Simulation summary

PET-OMat-S (machine-learned potential) run on Pb₂CdSn₂S₅ [R-3m, No. 166] (remark: without LO-TO splitting) finished: maximum zone-center phonon frequency (no LO-TO splitting) = 230 cm^-1
r²SCAN run on ordered Mg₀.₅Zn₀.₅Se₀.₅S₀.₅ [P1, No. 1], (001)-plane biaxial strain: +2.4%, cell clamped out of plane (remark: without LO-TO splitting) finished: maximum zone-center phonon frequency (no LO-TO splitting) = 331 cm^-1
GGA-PBEsol run on ordered Sn₀.₅Si₁.₅GeC [Pmm2, No. 25] (remark: without LO-TO splitting) finished: maximum zone-center phonon frequency (no LO-TO splitting) = 787 cm^-1
rVV10 run on CuSiO₃ (copper metasilicate) [Pmma, No. 51], -3% uniaxial deformation along [010] (remark: not the ground state; without LO-TO splitting) finished: maximum zone-center phonon frequency (no LO-TO splitting) = 1022 cm^-1
PET-OMat-S+D3(BJ) (machine-learned potential) run on ordered Hg₀.₂₅Mg₀.₇₅Se₀.₇₅Te₀.₂₅ [P3m1, No. 156], +2.4% biaxial strain parallel to (11-20) (remark: without LO-TO splitting) finished: maximum zone-center phonon frequency (no LO-TO splitting) = 288 cm^-1
HSE run on HfRh₂Zn [Fm-3m, No. 225] (remark: without LO-TO splitting) finished: maximum zone-center phonon frequency (no LO-TO splitting) = 191 cm^-1
GGA-PBEsol run on Zn2SnGeP4 [I-4], +1.2% shear strain between [100] and [001] (remark: without LO-TO splitting) finished: maximum zone-center phonon frequency (no LO-TO splitting) = 367 cm^-1
PET-OMAD-S (machine-learned potential) run on In2BP3 [I-4m2] (remark: without LO-TO splitting) finished: maximum zone-center phonon frequency (no LO-TO splitting) = 597 cm^-1
SevenNet-l3i5 (machine-learned potential) run on Ag4OBrI [I4mm] (remark: without LO-TO splitting) finished: maximum zone-center phonon frequency (no LO-TO splitting) = 452 cm^-1
vdW-DF run on AlGeTe2 [R-3m] (remark: without LO-TO splitting) finished: maximum zone-center phonon frequency (no LO-TO splitting) = 217 cm^-1
PET-MAD-S 1.6 (machine-learned potential) run on Hg4Se3Te [R3m], -1.2% biaxial strain in the (11-20) plane (remark: without LO-TO splitting) finished: maximum zone-center phonon frequency (no LO-TO splitting) = 176 cm^-1
r²SCAN run on Y₂CrN [R-3m, No. 166], +1.5% biaxial strain parallel to (0001) (remark: without LO-TO splitting) finished: maximum zone-center phonon frequency (no LO-TO splitting) = 343 cm^-1